| Formula | Space group | System | Functional | Remark | Isotropic part of the ⁴⁷Ti hyperfine tensor [MHz] | A_dip(⁴⁷Ti) (A∥ = A_iso + 2A_dip) [MHz] | CQ(⁴⁷Ti) [MHz] | ∫(ρ↑ − ρ↓) dV over the atom's Voronoi cell [electrons] |
|---|---|---|---|---|---|---|---|---|
| rutile titanium dioxide | P4_2/mnm | Mg–F defect pair (Mg_{Ti}–F_{O}), charge 0, spin 1/2, about C1 symmetry, nucleus: Ti with 6 O at 1.85 to 2.11 Å, 2.11 Å from the atom with the most spin | PBEsol on HSE06 geometries | this charge is never the stable one | 2.00 | -0.17 | -8.57 | -0.022 |